Simulation summary

When chalcopyrite CuBSe2 (No. 122) ((100) in-plane biaxial strain of +1%, no out-of-plane cell relaxation) is calculated with PET-OMat-S (machine-learned potential), the energy relative to the unstrained cell is 1.994 meV/atom and the mean in-plane stress, positive in tension is 1.842 GPa.
We ran r2SCAN on AlGa2In4As7 (No. 5) (-0.8% biaxial strain parallel to (001)) and found that its energy relative to the unstrained cell is 1.237 meV/atom and its mean in-plane stress, positive in tension is -0.931 GPa.
We ran PET-OMat-S (machine-learned potential) on CrZrSi4C6 (No. 25) (under uniaxial strain of -3% in the [001] direction) and found that its energy relative to the unstrained cell is 6.873 meV/atom and its uniaxial stress, positive in tension is -6.240 GPa.
We ran r²SCAN+D3(BJ)+SOC on stannite-type HgCu2GeS4 (+2% uniaxial deformation along [100], cell otherwise fixed) and found that its energy relative to the unstrained cell is 2.552 meV/atom and its uniaxial stress, positive in tension is 2.075 GPa.
When fcc Ar (+1.6% biaxial strain parallel to (111)) is calculated with PET-OMat-S+D3(BJ) (machine-learned potential), the energy relative to the unstrained cell is 0.261 meV/atom and the mean in-plane stress, positive in tension is 0.081 GPa.
We ran r2SCAN on CoHf2Si2 (No. 12) (-1.5% biaxial strain parallel to (001)) (remark: doubtful) and found that its energy relative to the unstrained cell is 8.396 meV/atom.
When perovskite ScYO3 (under uniaxial strain of -1% in the [001] direction) is calculated with PET-OMAD-S (machine-learned potential), the energy relative to the unstrained cell is 0.793 meV/atom and the uniaxial stress, positive in tension is -2.087 GPa.
We ran SevenNet-0 (machine-learned potential) on Co2MnGe (No. 225) ((111) in-plane biaxial strain of +2%, no out-of-plane cell relaxation) and found that its energy relative to the unstrained cell is 10.05 meV/atom and its mean in-plane stress, positive in tension is 6.416 GPa.
When CaNi2As2 (P4/nmm) (-4.5% biaxial strain in the (001) plane, other dimensions held) is calculated with r2SCAN, the energy relative to the unstrained cell is 55.28 meV/atom and the mean in-plane stress, positive in tension is -13.18 GPa.
When CuAg2PO4 (No. 1) (+1.6% uniaxial deformation along [001], cell otherwise fixed) is calculated with SevenNet-l3i5 (machine-learned potential), the energy relative to the unstrained cell is 0.598 meV/atom and the uniaxial stress, positive in tension is 0.827 GPa.
When fcc Ir (+1.5% shear deformation between [110] and [001]) is calculated with PET-OMat-S (machine-learned potential), the energy relative to the unstrained cell is 2.542 meV/atom and the shear stress is 3.761 GPa.
We ran Tersoff (force field) on Ge7Si (P-4m2) (+1% uniaxial strain along [100]) and found that its energy relative to the unstrained cell is 0.995 meV/atom and its uniaxial stress, positive in tension is 1.434 GPa.
When Sr6In2O (Fm-3m) (+1% uniaxial strain along [111]) is calculated with MACE-MPA-0 (machine-learned potential), the energy relative to the unstrained cell is 0.519 meV/atom and the uniaxial stress, positive in tension is 0.489 GPa.
We ran SG4 on YBO2Se (No. 36) (under uniaxial strain of -1.2% in the [010] direction) and found that its energy relative to the unstrained cell is 0.640 meV/atom and its uniaxial stress, positive in tension is -0.741 GPa.
We ran PET-MAD-S 1.6 (machine-learned potential) on rhombohedral perovskite CuLaO3 (under uniaxial strain of -1% in the [11-20] direction) and found that its energy relative to the unstrained cell is 0.571 meV/atom and its uniaxial stress, positive in tension is -1.563 GPa.
When InCdLiSe3 (No. 8) (+1% biaxial strain parallel to (010)) is calculated with MACE-MPA-0 (machine-learned potential), the energy relative to the unstrained cell is 1.014 meV/atom and the mean in-plane stress, positive in tension is 0.578 GPa.
When Fe4Mn (No. 12) (+1.2% biaxial strain parallel to (001)) is calculated with MEAM (force field), the energy relative to the unstrained cell is 3.429 meV/atom and the mean in-plane stress, positive in tension is 3.792 GPa.
When post-perovskite MgGeO3 (Cmcm) (+2% biaxial strain in the (100) plane) is calculated with rigid-ion Morse (force field), the energy relative to the unstrained cell is 9.065 meV/atom and the mean in-plane stress, positive in tension is 7.393 GPa.
When AlB4N5 (No. 119) (-1% biaxial strain parallel to (100)) is calculated with GFN1-xTB (tight binding), the energy relative to the unstrained cell is 3.240 meV/atom and the mean in-plane stress, positive in tension is -7.659 GPa.
When Ca3SiO (No. 74) (under uniaxial strain of -2% in the [100] direction) is calculated with r2SCAN, the energy relative to the unstrained cell is 3.604 meV/atom and the uniaxial stress, positive in tension is -2.675 GPa.
We ran EAM (force field) on PbTi5 (No. 65) (+0.5% biaxial strain parallel to (001)) (remark: doubtful: it relaxed to a cell whose proportions differ from the given one's by over 8%) and found that its energy relative to the unstrained cell is 0.226 meV/atom and its mean in-plane stress, positive in tension is 0.344 GPa.
When Ag3PO4 (No. 218) (+1.6% uniaxial deformation along [001], cell otherwise fixed) is calculated with MACE-MPA-0 (machine-learned potential), the energy relative to the unstrained cell is 1.158 meV/atom and the uniaxial stress, positive in tension is 1.577 GPa.
When GeSb2Te4 (R-3m) (+1.5% biaxial strain in the (0001) plane) is calculated with r2SCAN (remark: doubtful), the energy relative to the unstrained cell is 2.857 meV/atom.
When Cu2HgSnS4 (I-42m) (-2% biaxial strain in the (001) plane) is calculated with PBEsol, the energy relative to the unstrained cell is 3.961 meV/atom and the mean in-plane stress, positive in tension is -1.496 GPa.
We ran PET-MAD-S 1.6 (machine-learned potential) on Zr4HfN5 (No. 139) (-1.2% biaxial strain parallel to (001)) and found that its energy relative to the unstrained cell is 6.056 meV/atom and its mean in-plane stress, positive in tension is -6.920 GPa.
We ran SevenNet-0 (machine-learned potential) on Al2MnV (No. 123) ((001) in-plane biaxial strain of +3%, no out-of-plane cell relaxation) and found that its energy relative to the unstrained cell is 19.56 meV/atom and its mean in-plane stress, positive in tension is 6.742 GPa.
When CuCsF6 (No. 148) (+1.5% biaxial strain parallel to (10-10)) is calculated with PET-OMAD-S (machine-learned potential), the energy relative to the unstrained cell is 0.683 meV/atom and the mean in-plane stress, positive in tension is 0.422 GPa.
When GaAl5P6 (P31m) (-0.5% uniaxial strain along [11-20]) is calculated with GFN1-xTB (tight binding), the energy relative to the unstrained cell is 0.166 meV/atom and the uniaxial stress, positive in tension is -0.512 GPa.
We ran CHGNet 0.3.0 (machine-learned potential) on wurtzite ZnS (No. 186) (+1.5% biaxial strain parallel to (11-20)) and found that its energy relative to the unstrained cell is 3.283 meV/atom and its mean in-plane stress, positive in tension is 1.746 GPa.
When CsGeO6Cl (No. 149) (under uniaxial strain of -0.8% in the [11-20] direction) is calculated with PBEsol, the energy relative to the unstrained cell is 0.488 meV/atom and the uniaxial stress, positive in tension is -1.135 GPa.
When 413 MAX phase AlTi4N3 (+1.2% biaxial strain parallel to (0001)) is calculated with MACE-MPA-0 (machine-learned potential), the energy relative to the unstrained cell is 3.901 meV/atom and the mean in-plane stress, positive in tension is 4.516 GPa.
When Ga6AlBN4As4 (P1) (+3% biaxial strain in the (001) plane, other dimensions held) is calculated with PET-OMat-S+D3(BJ) (machine-learned potential), the energy relative to the unstrained cell is 20.02 meV/atom and the mean in-plane stress, positive in tension is 6.340 GPa.